Computed values

* Ta₂C (No. 162): HSE06 computed bandgap energy 0.0 eV [measured: Ta2C (hexagonal): band gap 0 eV (metallic, no gap)]
* La₂AuCu (No. 31): HSE06 computed bandgap energy 0.0 eV
* Rb₂NaBi (No. 63): HSEsol computed bandgap energy 0.3 eV
* Nb₃Ru₄Al (No. 123), (1 1 0) facet, 10.8 Å thick film: HISS computed bandgap energy 0.0 eV
* ordered Mg₀.₈Zn₀.₂In (No. 123): PBEsol computed bandgap energy 0.0 eV
* VNbCSn (P-6m2), (11-20) surface, 7.9 Å film: HSE12 computed bandgap energy 0.0 eV
* Pt3Sn (P63/mmc), (0001) surface, 9.2 Å film: vdW-DF2 computed bandgap energy 0.0 eV
* ordered Cd₀.₅Hg₀.₅S (No. 122), (1 1 0) facet, 6.2 Å thick film: HISS computed bandgap energy 2.6 eV
* FeZn (P4/mmm), (110) surface, 10.7 Å film: HISS computed bandgap energy 0.0 eV
* Rb₂TlCl₅ (No. 107): HSE06 computed bandgap energy 3.5 eV
* Ti6Al2O (P-3m1), (0001) surface, 4.6 Å film: HSE06 computed bandgap energy 0.0 eV
* BaCd₂N₂ (No. 164): HSE06 computed bandgap energy 0.7 eV